First-principles data

formula & space group & system & functional & result \\
\hline
MnPS3 & C2/m & +0.75% strain applied along the [010] axis & rev-vdW-DF2 & total magnetic moment per atom 0.00 μ_B/atom \\
Ge3Si3P4As2 & - & two-dimensional structure, both in-plane lattice constants changed by +4% & HSE06@PBE & theoretical minimum direct band gap 2.227 eV \\